DFT results

θ-CuAl2(001) (Al-terminated)/α-quartz SiO2(0001) (O-terminated) CSL interface with Mn in place of Al, solute occupying an Al site 3.2 Å from the interface plane, one per 1.08 nm², surface cells matched 3:5, rotated by 15°, SiO2 strained 3.5% and -0.4%; DFT (r2SCAN) (remark: not checked against measurements; an idealized interface, with no sites tried inside the SiO2; the partner has distorted); ΔE_seg from a substitutional site in bulk CuAl2 (negative = attractive): -0.11 eV
single Ga adatom on 1L-WSe2; r2SCAN+rVV10; nearest-neighbour distance to Se at the preferred adsorption site: 2.74 angstrom; height above the topmost atom of the clean surface at the most stable adsorption site: 2.15 angstrom; Bader charge q in the most favorable site: 0.41 e; magnitude of the Hirshfeld atomic spin population N↑ − N↓ of the adatom at the minimum-energy site: 0.30 μB